First-principles data

Ba2CsGaTe4 in Pnma, no. 62 by r²SCAN+rVV10 → magnetic moment 0.00 μB per atom
BeCo2N2 in Pm, no. 6, (010) facet by r2SCAN → surface energy 1.44 J/m²
AgMgPd2 in I4/mmm, no. 139, (112) facet by r2SCAN → work function 4.37 eV
O5Sc2Zr in Cmcm, no. 63, temperature: 300 by Boltzmann equation in r²SCAN → mean lattice thermal conductivity in r2SCAN at 300 K 12.8 W/(m K), lattice thermal conductivity in its worst direction at 300 K by the Boltzmann equation in r2SCAN 10.27 W/(m K), ratio of the best direction's lattice thermal conductivity to the worst's at 300 K by the Boltzmann equation in r2SCAN 1.41, mean width of the phonons, as a share of their frequency, at 300 K by the Boltzmann equation in r2SCAN 1.60 %, share of the lattice thermal conductivity that is tunnelling between modes at 300 K by the Boltzmann equation in r2SCAN 3.68 %
Al2CGa in P-3m1, no. 164 by r2SCAN → shear modulus 51 GPa, Young's modulus 132 GPa
Al4CON2 in I-42m by r2SCAN → density 3.16 g/cm³, energy above competing phases 73 meV/atom, cohesive energy 5.80 eV/atom
GaGeIr2 in Pmn2_1, no. 31 by PBEsol → bulk modulus 176 GPa
Sr3Cu2O6 in Cmmm by HSE06+D3 → formation energy -1.84 eV per atom